Calculated properties

With r²SCAN, we obtain for Ho6PoO12 (R-3) a ρ_calc of 8.87 g/cm³ and an E_compound − E_competing phases of -58 meV/atom.
With r²SCAN, we obtain for orthorhombic Ho3Fe4Ge4 (Immm) a ρ_calc of 8.74 g/cm³, an E_compound − E_competing phases of 38 meV/atom and an electronic density of states at the Fermi level N(EF) of 0.53 per eV per atom.